Simulation summary

ωB97M-V//ωB97X-D3(BJ) run on gaseous TaO2H, name: hydridodioxotantalum finished: contribution of tantalum 5d atomic orbitals to the molecular orbital holding the excess electron in the relaxed anion = 44 %, contribution of tantalum 6s atomic orbitals to the molecular orbital holding the excess electron in the relaxed anion = 32 %, contribution of oxygen 2p atomic orbitals to the molecular orbital holding the excess electron in the relaxed anion = 5 %, fraction of the excess-electron orbital not spanned by the occupied free-atom shells at the anion equilibrium geometry = 15 %, r_rms (added-electron orbital, anion at its optimized geometry) = 1.7 Å